## a single Pd adatom on Al(100)
r²SCAN+rVV10 results
remark: this method missed its lab check on metal adatoms; the adatom is partly embedded, or the surface buckles under it
Ead, free-atom reference (negative for exothermic adsorption): -5.427 eV

## wurtzite GaN co-doped with Ca (16.7% of cation sites) and Zr (16.7% of cation sites), (0001) film, εxx = εyy = 0%, single SQS cell (Ga₃₂Ca₈Zr₈N₄₈), single ferroelectric domain
r²SCAN+rVV10 results
remark: not checked against measurements
piezoelectric coefficient e33: 1.50 C/m2
piezoelectric coefficient e31: -0.61 C/m2
piezoelectric coefficient e15: -0.31 C/m2
effective piezoelectric stress coefficient e31,f of a clamped film: -1.40 C/m2

## hydroxylated α-cristobalite SiO₂(101) with 4.9 single silanols per nm², reaction O-InEt2* + O3 → O-InEt(OOOEt)* (oxidant's insertion; following O-H* + InEt3 → O-InEt2* + C2H6; the grafted In is bonded to one O and one OH of the surface), lateral cell area of 1.63 nm²
r²SCAN+rVV10 results
remark: its electronic state is in doubt
transition-state interatomic distance of the In–O bond made in the reaction: 2.25 angstrom
transition-state interatomic distance of the C–O bond made in the reaction: 2.54 angstrom
TS bond length of the In–C bond that is cleaved: 3.02 angstrom
lower bound on the imaginary vibrational wavenumber of the transition state: 122 cm^-1

## Hf₀.₅Zr₀.₅O₂ on SiO₂/Si(001), interstitial H (charge -1; 4.4 Å into the amorphous Hf0.5Zr0.5O2 from the SiO2/Hf0.5Zr0.5O2 interface nearest the channel's lower face; nearest its centre are H at 0.0 Å, Hf at 2.0 Å and Hf at 2.1 Å) in a stack
PBEsol on HSE06 geometries results
remark: atoms' shifts narrowly missed their lab check; one small model of the interface; includes a wider rearrangement of the stack
initial-state Hf 4f binding energy shift due to the defect, for a single atom 2.0 Å from the defect centre: -0.35 eV
initial-state Hf 4f binding energy shift due to the defect, for a single atom 2.1 Å from the defect centre: -0.04 eV
initial-state O 1s binding energy shift due to the defect, for a single atom 2.2 Å from the defect centre: -0.35 eV
initial-state O 1s binding energy shift due to the defect, for a single atom 2.3 Å from the defect centre: -0.15 eV
initial-state Zr 3d binding energy shift due to the defect, for a single atom 2.3 Å from the defect centre: -0.22 eV
initial-state O 1s binding energy shift due to the defect, for a single atom 2.5 Å from the defect centre: -0.43 eV

## chd adsorbed on Ru(0001) precovered with 11.8 F per nm², 1.02 nm² cell, chd: 1,3-cyclohexadiene
rev-vdW-DF2 results
remark: this method missed its lab check on clean surfaces; includes a transfer of charge that depends on the cell, and is probably overstated; it binds differently on the clean surface
change in adsorbate binding energy from the clean surface (positive = weakened, negative = strengthened): 1.33 eV

## dissociation of adsorbed CO₂ into CO* and O* on the Ni/Si-terminated (111) surface of NiSi at a CO precoverage of 8.6 nm⁻², lateral cell area: 1.16 nm²
r²SCAN+rVV10//rev-vdW-DF2 results
remark: the same calculation in rev-vdW-DF2 missed its lab check on clean surfaces' barriers; any barrier to entering the layer is left out
transition-state energy relative to the gas-phase reactant: -0.01 eV

## a single Pb adatom on Pt(111)
transition-state theory on RPBE with r²SCAN+rVV10's prefactor results
remark: the same calculation in r2SCAN+rVV10 missed its lab check on barriers; only a scale, as the barrier is under 3 kT
hopping rate per path in the easiest direction at 250 °C: 8.2e+10 s⁻¹
hopping rate per path in the easiest direction at 400 °C: 1.5e+11 s⁻¹

## HfO₂(1̄11) (monoclinic, hydroxylated, 2.3 terminal OH + 2.3 bridging OH + 2.3 H₂O per nm²), surface Hf atom (bonded to 6 O, and to Cl of the adsorbate; 2.0 Å below the adsorbate-free surface's top heavy atom) beside intact adsorbed SiMe3Cl, θ = 0.76 nm⁻²
HSE06 ΔSCF on r²SCAN+rVV10 geometries results
remark: its lab check passed, but had no case like this; its calibration, in a metal, may not carry over; less sure for a transition metal in a compound
Hf 4f7/2 binding energy (referenced to the vacuum level of the adsorbate-free surface, calibrated to one measured line): 21.18 eV

## Al₂O₃ on (0001)-oriented GaN, N atom (bonded to 3 Ga at 1.84 to 1.85 Å; 2.2 Å from the defect's centre; 6.3 Å into the GaN from the interface at the N face (000-1) of GaN) at a Ga vacancy (charge -2; spin moment 1 μB; 4.2 Å into the GaN from the interface at the N face (000-1) of GaN) in a stack
r²SCAN ΔSCF on HSE06 geometries results
remark: atoms' shifts narrowly missed their lab check; one small model of the interface; the glass has partly ordered; the mean of any spin-split line
N 1s core-level shift relative to the same atom in the defect-free structure: -2.07 eV

## Ga-Zn-O in the amorphous phase (Ga:Zn at. ratio 1:5), O atom (bonded to 4 Zn; 2.95 Å from the defect) at an O vacancy (charge +2; the missing O was bonded to 4 Zn; nearest metals Zn at 2.0 Å, Zn at 2.2 Å, Zn at 2.6 Å, Zn at 2.9 Å and Zn at 3.3 Å)
DFT-r2SCAN results
remark: not checked against measurements; a learned potential made the glass; without the cell's charged background, about 0.2 eV higher per unit of positive charge; with the core hole its sign may differ
O 1s BE shift (initial state only) vs. mean O BE of the defect-free film: 0.55 eV
initial-state O 1s core-level binding energy shift relative to the same atom in the defect-free structure: 0.52 eV

## Ir_i in amorphous TiSi₂O₆, charge 0 e, most stable site in each amorphous cell, cell-averaged
DFT-r2SCAN results
remark: not checked against measurements; a learned potential made the glass; the glass settled further in some cells
solution energy referenced to bulk Ir: 3.41 eV
formation energy with μ_Ir set to the energy of an isolated Ir atom: -3.70 eV

## In-Ga-O in the amorphous phase (In:Ga at. ratio 3:1), O atom (bonded to 2 In and 1 Ga; 3.58 Å from the defect) at an O vacancy holding one H (charge +1; as H on metal; the missing O was bonded to 4 In; nearest metals In at 1.9 Å, In at 2.3 Å, In at 2.6 Å, In at 2.8 Å and In at 3.3 Å)
DFT-r2SCAN results
remark: not checked against measurements; a learned potential made the glass; without the cell's charged background, about 0.2 eV higher per unit of positive charge; with the core hole its sign may differ
O 1s BE shift (initial state only) vs. mean O BE of the defect-free film: -0.17 eV
initial-state O 1s core-level binding energy shift relative to the same atom in the defect-free structure: 0.14 eV